Computed values

crystal	symmetry	case	functional	result
ZnLiCl3	C2/m	2D sheet, 1 ML	HSE06+D3	mean nearest-neighbour (NN) spacing 2.307 Å; thickness t measured between outermost atomic centres 8.281 Å; a-axis lattice constant 3.646 Å; unit cell dimension b 12.53 Å
ZnSb2	P21/c	(001) surface, 8.6 Å film	HSE06	mean nearest-neighbour (NN) spacing 2.624 Å; slab thickness between the outermost nuclei 7.545 Å; separation of the closest pair of atoms 2.571 Å
RhTi2N	R-3m	(11-20) facet, t_film = 8.7 Å	r2SCAN	mean nearest-neighbour (NN) spacing 2.171 Å; slab thickness between the outermost nuclei 7.325 Å; separation of the closest pair of atoms 1.974 Å
In2ZrI6	R-3	sheet, 2 layers	r²SCAN+rVV10	mean nearest-neighbour (NN) spacing 2.978 Å; thickness t measured between outermost atomic centres 9.750 Å; mean interlayer distance 6.428 Å
Cu8AuNi2	C2/m	(0 0 1) facet, t_film = 16.5 Å	r2SCAN	mean nearest-neighbour (NN) spacing 2.462 Å; slab thickness between the outermost nuclei 15.98 Å; separation of the closest pair of atoms 2.411 Å
Sn2AuRh	P-3m1	(10-10) facet, t_film = 10.8 Å	r2SCAN	mean nearest-neighbour (NN) spacing 2.669 Å; slab thickness between the outermost nuclei 9.295 Å; separation of the closest pair of atoms 2.598 Å
Nb2CSe2	R-3m	sheet, 2 layers	r²SCAN+D3(BJ)	mean nearest-neighbour (NN) spacing 2.392 Å; thickness t measured between outermost atomic centres 14.93 Å; mean interlayer distance 9.044 Å
CsBr2	I4/mmm	(1 0 0) facet, t_film = 12.2 Å	HSE06	mean nearest-neighbour (NN) spacing 2.935 Å; slab thickness between the outermost nuclei 9.866 Å; separation of the closest pair of atoms 2.384 Å
IrCaSr2	Pnma	(0 1 0) facet, t_film = 4.8 Å	r2SCAN	mean nearest-neighbour (NN) spacing 2.957 Å; slab thickness between the outermost nuclei 3.538 Å; separation of the closest pair of atoms 2.906 Å
MoW2Nb2	Fmm2	(0 1 0) facet, t_film = 9.0 Å	r2SCAN	mean nearest-neighbour (NN) spacing 2.724 Å; slab thickness between the outermost nuclei 6.905 Å; separation of the closest pair of atoms 2.689 Å
AlSr2O4	I4/mmm	(1 0 0) facet, t_film = 9.4 Å	r2SCAN	mean nearest-neighbour (NN) spacing 2.073 Å; slab thickness between the outermost nuclei 7.848 Å; separation of the closest pair of atoms 1.824 Å
Bi2PtSe	R-3m	(11-20) facet, t_film = 4.0 Å	r2SCAN	mean nearest-neighbour (NN) spacing 2.691 Å; slab thickness between the outermost nuclei 2.297 Å; separation of the closest pair of atoms 2.678 Å
ScGeSe	P4/nmm	(1 0 0) facet, t_film = 7.3 Å	r2SCAN	mean nearest-neighbour (NN) spacing 2.533 Å; slab thickness between the outermost nuclei 6.659 Å; separation of the closest pair of atoms 2.377 Å
Al3ZnTi2	Cmmm	(1 0 0) facet, t_film = 5.8 Å	r2SCAN	mean nearest-neighbour (NN) spacing 2.723 Å; slab thickness between the outermost nuclei 3.966 Å; separation of the closest pair of atoms 2.704 Å
Ga4BAs3Sb2	R3m	(11-20) facet, t_film = 4.0 Å	r2SCAN	mean nearest-neighbour (NN) spacing 2.339 Å; slab thickness between the outermost nuclei 2.937 Å; separation of the closest pair of atoms 2.190 Å
CuPS	Pnma	(0 1 0) facet, t_film = 7.1 Å	r2SCAN	mean nearest-neighbour (NN) spacing 2.161 Å; slab thickness between the outermost nuclei 5.620 Å; separation of the closest pair of atoms 2.094 Å
In2AgAuNi	P3m1	(11-20) facet, t_film = 6.6 Å	r2SCAN	mean nearest-neighbour (NN) spacing 2.674 Å; slab thickness between the outermost nuclei 5.128 Å; separation of the closest pair of atoms 2.590 Å
ZrRhCuIn	F-43m	(110) surface, 6.8 Å film	r2SCAN	mean nearest-neighbour (NN) spacing 2.698 Å; slab thickness between the outermost nuclei 4.717 Å; separation of the closest pair of atoms 2.615 Å
CdNaRbO2	C2/c	(0 0 1) facet, t_film = 4.8 Å	HSE06	mean nearest-neighbour (NN) spacing 2.250 Å; slab thickness between the outermost nuclei 3.253 Å; separation of the closest pair of atoms 2.091 Å
Ti2Si	P63/mmc	(10-10) surface, 15.2 Å film	r2SCAN	mean nearest-neighbour (NN) spacing 2.572 Å; slab thickness between the outermost nuclei 14.08 Å; separation of the closest pair of atoms 2.519 Å
CdMgRb2F6	Fm-3m	(1 1 0) facet, t_film = 11.9 Å	HSE06	mean nearest-neighbour (NN) spacing 2.166 Å; slab thickness between the outermost nuclei 11.55 Å; separation of the closest pair of atoms 1.868 Å
La3Pt2CuIn3	P-62m	(10-10) surface, 20.0 Å film	r2SCAN	mean nearest-neighbour (NN) spacing 2.905 Å; slab thickness between the outermost nuclei 18.61 Å; separation of the closest pair of atoms 2.741 Å
TiZrMg2	-	film, in (110) orientation,, approximately 8 Å thick, with Li on the outermost Mg sites	PBEsol	mean nearest-neighbour (NN) spacing 2.874 Å; thickness t measured between outermost atomic centres 6.610 Å; nearest-neighbour separation between a substitutional atom and the host film 2.966 Å
FrICl2	R-3m	(11-20) facet, t_film = 9.5 Å	HSE06	mean nearest-neighbour (NN) spacing 2.828 Å; slab thickness between the outermost nuclei 6.823 Å; separation of the closest pair of atoms 2.541 Å
RuTl2Cl2Br4	C2/m	(1 1 0) facet, t_film = 17.0 Å	r2SCAN	mean nearest-neighbour (NN) spacing 2.621 Å; slab thickness between the outermost nuclei 14.73 Å; separation of the closest pair of atoms 2.291 Å
In4IrSc5	P4/mmm	(1 1 0) facet, t_film = 6.7 Å	PBEsol	mean nearest-neighbour (NN) spacing 2.966 Å; slab thickness between the outermost nuclei 4.667 Å; separation of the closest pair of atoms 2.598 Å
HgCdMgS3	-	film, in (010) orientation,, film thickness ca. 8 Å, Miller indices {100} in the underlying tetragonal lattice, Se substitution at the outermost S positions	PBEsol	mean nearest-neighbour (NN) spacing 2.484 Å; thickness t measured between outermost atomic centres 6.946 Å; nearest-neighbour separation between a substitutional atom and the host film 2.495 Å
Mo3Nb2Ti	Amm2	(0 1 0) facet, t_film = 4.6 Å	r2SCAN	mean nearest-neighbour (NN) spacing 2.574 Å; slab thickness between the outermost nuclei 2.507 Å; separation of the closest pair of atoms 2.499 Å
InAl2BAs4	R3m	(11-20) surface, 7.9 Å film	r2SCAN	mean nearest-neighbour (NN) spacing 2.311 Å; slab thickness between the outermost nuclei 6.904 Å; separation of the closest pair of atoms 2.034 Å
orthorhombic SnTi3	-	(0 1 0) facet, t_film = 10.4 Å	r2SCAN	mean nearest-neighbour (NN) spacing 2.799 Å; slab thickness between the outermost nuclei 8.863 Å; separation of the closest pair of atoms 2.721 Å
BiScS3	P21/m	(1 0 0) facet, t_film = 18.3 Å	HSE06	mean nearest-neighbour (NN) spacing 2.553 Å; slab thickness between the outermost nuclei 18.12 Å; separation of the closest pair of atoms 2.378 Å
orthorhombic palladium monogermanide	-	(1 1 0) facet, t_film = 9.1 Å	r2SCAN	mean nearest-neighbour (NN) spacing 2.454 Å; slab thickness between the outermost nuclei 8.182 Å; separation of the closest pair of atoms 2.385 Å